DFT results

Within r²SCAN, CaCu5-type lanthanum pentanickel is found to have a net magnetic moment of 0.30 μB per atom. Within r²SCAN, the (101) surface of Ti6Al2N in I4/mmm is found to have a work function of 4.22 eV.